We ran r²SCAN on a sheet of NbW2S5Te (Cm) (2 layers) and found that its density of states within about 0.2 eV of the Fermi level is 0.333 states/eV per atom.
When the point defect Si_{C} in rhombohedral Ni3C (1 in 8) is calculated with PBEsol, the density of states within about 0.4 eV of the Fermi level is 0.611 states/eV per atom.
When Sn4AgPd15 (P4/mmm) is calculated with EV93, the density of states within about 0.4 eV of the Fermi level is 0.633 states/eV per atom.
We ran r2SCAN+D4 on 3R-GaCuO2(10-10) surface (5.1 Å film) (remark: doubtful) and found that its work function is 5.03 eV.